First-principles data

formula  space group  theory  result
Tl2Te3O7  P-1  r²SCAN  formation energy -1.0 eV per atom
Ca3 Ga1 N3  P6_3/m, No. 176  evGW0  calculated band gap 2.0 eV